Calculated properties

The reaction C6H11* + H2O → C6H12O + H* at a full inhibitor layer of 3-hexyne (bound by hexyne + H* → C6H11*; 2.7 per nm²) on amorphous WO₃ with 4.1 OH/nm² (model of the native oxide on W) (supercell area of 1.46 nm²) was studied in rev-vdW-DF2//r²SCAN+rVV10 (remark: r2SCAN+rVV10 missed its lab check on layers' densities and losses; an approximate top, which may be no true saddle; one patch of a glass that a learned potential made), where its activation energy E_a referenced to the adsorbed state equals 2.23 eV and its TS energy relative to separated reactants equals 1.84 eV. Within RPBE//r²SCAN+rVV10, the reaction N-H* + MoF6 → N-MoF5* + HF on (111) face of TiN with a complete NH adlayer in the bulk-continuation nitrogen sites (supercell area of 0.93 nm²) (remark: r2SCAN+rVV10 missed its lab check on barriers; crowded by its periodic images; the adsorbed molecule is an ion) is found to have an activation energy E_a referenced to the adsorbed state of 2.47 eV. Within rev-vdW-DF2//r²SCAN+rVV10, the reaction Ru(EtCp)(NC4H4) → C11H12NRu* + H* (by C-H scission; Ru(EtCp)(NC4H4) = (ethylcyclopentadienyl)(pyrrolyl)ruthenium) on bare Pt(111) slab (supercell area of 1.07 nm²) (remark: r2SCAN+rVV10 missed its lab check on barriers; a lower, reacted state exists; its electronic state is in doubt) is found to have an activation energy E_a referenced to the adsorbed state of 0.22 eV. Within HSE06-D3(BJ)//r²SCAN+rVV10, the reaction [C6H6N]* + WOCl4 → Cl* + [C6H6N]WOCl3 at a full inhibitor layer of aniline (bound by aniline + OH* → C6H6N* + H2O; 4.5 per nm²) on amorphous Al₂O₃ surface bearing 7.2 OH groups per nm² (supercell area of 1.11 nm²) (remark: not checked against measurements; from a constrained structure, not a true saddle; its electronic state is in doubt; one patch of a glass that a learned potential made; the constraint may raise the top; the slab has a lower form) is found to have an activation energy E_a referenced to the adsorbed state of 1.98 eV. Within r²SCAN+rVV10, the reaction Mo(PhEt)2 → Mo(PhEt)* + PhEt (with further changes of bonds; Mo(PhEt)2 = bis(ethylbenzene)molybdenum) on dried amorphous SiO2, with strained, exposed Si and 1.4 free OH per nm² (1.45 nm² cell) (remark: this method missed its lab check on barriers; a lower path may exist; a spin crossing wasn't calculated; one patch of a glass that a learned potential made; other bonds change too; the path was followed in a higher electronic state; the saddle may be that of another motion; the slab has a lower form) is found to have an activation energy E_a referenced to the adsorbed state of 1.20 eV and a TS energy relative to separated reactants of 0.11 eV. The reaction HfCp(NMe2)3 → Hf(C5H5)(NMe2)2* + NMe2* (HfCp(NMe2)3 = (cyclopentadienyl)tris(dimethylamido)hafnium) on pristine (100) surface of TiC (supercell area of 1.21 nm²) was studied in RPBE//r²SCAN+rVV10 (remark: r2SCAN+rVV10 missed its lab check on barriers; a higher saddle may lie on the way; crowded by its periodic images; the saddle covers only part of the step; the saddle may be that of another motion), where its activation energy E_a referenced to the adsorbed state equals 0.68 eV and its TS energy relative to separated reactants equals 2.45 eV. The reaction N-H* + Hf(NMe2)4 → N-Hf(NMe2)3* + HNMe2 (Hf(NMe2)4 = tetrakis(dimethylamido)hafnium) on monoclinic HfO₂(001) (aminated, bridging NH₂: 3.8 nm⁻², bridging OH: 3.8 nm⁻²) (supercell area of 1.06 nm²) was studied in r²SCAN+rVV10 (remark: this method missed its lab check on barriers; crowded by its periodic images; the slab has a lower form), where its activation energy E_a referenced to the adsorbed state equals 0.61 eV. The reaction Si-H* + MoO2Cl2 → Si-(MoO2Cl2·H)* on silicon (100)-(2×1) surface in which every dimer carries one NH₂ group and one hydrogen atom (NH₂ always on the same side of the row) (supercell area of 1.18 nm²) was studied in r²SCAN+rVV10 (remark: this method missed its lab check on barriers; an approximate top, which may be no true saddle), where its activation energy E_a referenced to the adsorbed state equals 1.00 eV and its TS energy relative to separated reactants equals -0.22 eV. Within RPBE//r²SCAN+rVV10, the reaction C2H5S* + H2O → C2H6S + OH* at a full inhibitor layer of diethyl sulfide (bound by Et2S → C2H5S* + C2H5*; 2.7 per nm²) on bare W(110) slab (supercell area of 1.48 nm²) (remark: r2SCAN+rVV10 missed its lab check on layers' densities and losses; the reference surface relaxed to a lower form) is found to have an activation energy E_a referenced to the adsorbed state of 0.92 eV, a TS energy relative to separated reactants of 1.09 eV, a reaction energy before product desorption, relative to the separated reactants of 0.83 eV, a ΔE_rxn (separated reactants → separated products) of 1.06 eV, an E(separated products) − E(separated reactants), with the surface annealed of 0.68 eV and an energy cost of desorbing the volatile by-product of 0.22 eV. Within RPBE//r²SCAN+rVV10, the reaction hexyne → C6H9* + H* (by C-H scission; hexyne = 3-hexyne) on amorphous RuO₂ film on Ru(0001) bearing 3.8 OH/nm² (model of the native oxide on Ru) (supercell area of 1.57 nm²) (remark: r2SCAN+rVV10 missed its lab check on barriers; its electronic state is in doubt; one patch of a glass that a learned potential made) is found to have an activation energy E_a referenced to the adsorbed state of 0.97 eV and a TS energy relative to separated reactants of 1.66 eV. Within HSE06-D3(BJ)//r²SCAN+rVV10, the reaction Mo(PhEt)2 → Mo(PhEt)* + PhEt (Mo(PhEt)2 = bis(ethylbenzene)molybdenum) on 4H-SiC(0001) with 1 ML of H (one atop each surface Si) (supercell area of 0.98 nm²) (remark: r2SCAN+rVV10 missed its lab check on barriers; a lower path may exist; crowded by its periodic images; on the hexagonally stacked one of this polytype's two terraces) is found to have an activation energy E_a referenced to the adsorbed state of 2.16 eV. Within RPBE//r²SCAN+rVV10, the reaction Mo(PhEt)2 → Mo(PhEt)* + PhEt* (Mo(PhEt)2 = bis(ethylbenzene)molybdenum) on bare Co(0001) (1.47 nm² cell) (remark: r2SCAN+rVV10 missed its lab check on barriers; from a constrained structure, not a true saddle; the adsorbed molecule has a nearly broken bond) is found to have an activation energy E_a referenced to the adsorbed state of -0.18 eV. The reaction C8H20NSi* + H2 → SiMe2(nBu)(NMe2) + H* at a full inhibitor layer of butyl(dimethylamino)dimethylsilane (bound by SiMe2(nBu)(NMe2) → SiC8H20N* + ½ H2; 1.3 per nm²) on bare Cu(111) slab (supercell area of 1.48 nm²) was studied in rev-vdW-DF2//r²SCAN+rVV10 (remark: r2SCAN+rVV10 missed its lab check on layers' densities and losses), where its activation energy E_a referenced to the adsorbed state equals 0.74 eV, its TS energy relative to separated reactants equals 0.65 eV, its largest step barrier relative to a minimum on the path equals 0.95 eV, its reaction energy before product desorption, relative to the separated reactants equals -0.92 eV, its ΔE_rxn (separated reactants → separated products) equals 0.20 eV and its energy cost of desorbing the volatile by-product equals 1.12 eV. The reaction MoO2Br* + H2 → MoHOBr(OH)* on model native oxide of copper, Cu₂O(100) with 5.6 bridging OH per nm², holding the surface product of O-H* + MoO₂Br₂ → O-MoO₂Br* + HBr (supercell area of 1.43 nm²) was studied in r²SCAN+rVV10 (remark: not checked against measurements; a lower path may exist; the path was followed in a higher electronic state), where its activation energy E_a referenced to the adsorbed state equals 1.49 eV and its TS energy relative to separated reactants equals 1.39 eV. Within r²SCAN+rVV10, the reaction MoO2Br2 → MoO2Br* + Br* (with one of the surface's O pulled off it and onto the Mo in the product's settled form) on wz-CoO(0001) with 5.7 bridging OH nm⁻², as a model of the native oxide on cobalt (supercell area of 1.40 nm²) (remark: this method missed its lab check on barriers; a lower path may exist; an unconfirmed saddle; includes a rearrangement of the surface) is found to have an activation energy E_a referenced to the adsorbed state of 1.06 eV. Within HSE06-D3(BJ)//r²SCAN+rVV10, the reaction O-H* + Ru(cymene)(chd) → O-Ru(chd)(cymene·H)* (Ru(cymene)(chd) = (1,3-cyclohexadiene)(p-cymene)ruthenium) on m-ZrO₂(-111) hydroxylated with 4.5 bridging OH nm⁻² (supercell area of 1.33 nm²) (remark: r2SCAN+rVV10 missed its lab check on barriers; a lower path may exist) is found to have an activation energy E_a referenced to the adsorbed state of 1.92 eV and a TS energy relative to separated reactants of 0.44 eV. The reaction Ru(EtCp)2 → Ru(EtCp)* + EtCp* (opening one of the surface's Si-N bonds; Ru(EtCp)2 = bis(ethylcyclopentadienyl)ruthenium) on amorphous Si3N4 with 4.3 F and 4.3 NH per nm² (1.16 nm² cell) was studied in r²SCAN+rVV10 (remark: this method missed its lab check on barriers; crowded by its periodic images; its edge-sharing tetrahedra may be unusually reactive; one patch of a glass that a learned potential made; the slab has a lower form), where its activation energy E_a referenced to the adsorbed state equals 2.97 eV. The reaction Ru(C6H6)(chd) → C12H13Ru* + H* (by C-H scission, on the surface's metal atoms; Ru(C6H6)(chd) = (benzene)(1,3-cyclohexadiene)ruthenium) on bare TaN(100) (cubic, distorted) (supercell area of 1.54 nm²) was studied in r²SCAN+rVV10 (remark: this method missed its lab check on barriers; a higher saddle may lie on the way; a lower path may exist; a structure isn't fully relaxed; crowded by its periodic images; the adsorbed molecule has a nearly broken bond; the ideal slab's distortion is peculiar to this cell), where its activation energy E_a referenced to the adsorbed state equals 1.85 eV. The reaction Ge2H6 → GeH3* + GeH3* on clean p(2×2)-reconstructed Ge(100) surface with asymmetric dimers (supercell area of 1.28 nm²) was studied in optB88-vdW//r²SCAN+rVV10 (remark: r2SCAN+rVV10 missed its lab check on barriers; a lower path may exist; an approximate top, which may be no true saddle), where its activation energy E_a referenced to the adsorbed state equals 0.59 eV and its TS energy relative to separated reactants equals -0.01 eV. The reaction [C2H5O]* + RuCp2 → C5H5* + [C2H5O]Ru(C5H5) (RuCp2 = bis(cyclopentadienyl)ruthenium) at a full inhibitor layer of ethanol (bound by EtOH → C2H5O* + ½ H2; 5.7 per nm²) on bare Ru(0001) slab (supercell area of 1.57 nm²) was studied in r²SCAN+rVV10 (remark: not checked against measurements; a lower path may exist; from a constrained structure, not a true saddle), where its activation energy E_a referenced to the adsorbed state equals 3.55 eV. The reaction C4H9S* → C4H9* + S* at a full inhibitor layer of butanethiol (bound by BuSH → C4H9S* + ½ H2; 7.0 per nm²) on bare Rh(111) slab (supercell area of 0.99 nm²) was studied in rev-vdW-DF2//r²SCAN+rVV10 (remark: r2SCAN+rVV10 missed its lab check on layers' densities and losses; a lower path may exist; its electronic state is in doubt; r2SCAN+rVV10's magnetism here may be an artefact), where its activation barrier equals 1.39 eV. The reaction Hf(MeCp)2Me2 → Hf(MeCp)2Me* + Me* (Hf(MeCp)2Me2 = dimethylbis(methylcyclopentadienyl)hafnium) on bare Mo(110) slab (supercell area of 1.12 nm²) was studied in r²SCAN+rVV10 (remark: this method missed its lab check on barriers; from a constrained structure, not a true saddle; the adsorbed molecule has a nearly broken bond), where its activation energy E_a referenced to the adsorbed state equals 1.01 eV. The reaction O-H* + RuCp2 → O-Ru(C5H5)* + CpH (RuCp2 = bis(cyclopentadienyl)ruthenium) on a-MoO₃ with 4.1 OH/nm² (Mo native oxide model) (supercell area of 1.46 nm²) was studied in rev-vdW-DF2//r²SCAN+rVV10 (remark: r2SCAN+rVV10 missed its lab check on barriers; a structure isn't fully relaxed; an electron probably moves on adsorption; from a constrained structure, not a true saddle; its electronic state is in doubt; one patch of a glass that a learned potential made; the adsorbed molecule is an ion), where its activation energy E_a referenced to the adsorbed state equals 1.98 eV. The reaction O-H* + Ru(cymene)(chd) → O-Ru(cymene)(chd·H)* (Ru(cymene)(chd) = (1,3-cyclohexadiene)(p-cymene)ruthenium) on amorphous Ta₂O₅ surface bearing 4.7 OH groups per nm² (supercell area of 1.27 nm²) was studied in optB88-vdW//r²SCAN+rVV10 (remark: r2SCAN+rVV10 missed its lab check on barriers; a lower path may exist; one patch of a glass that a learned potential made; the slab has a lower form), where its activation energy E_a referenced to the adsorbed state equals 0.93 eV and its TS energy relative to separated reactants equals -0.70 eV.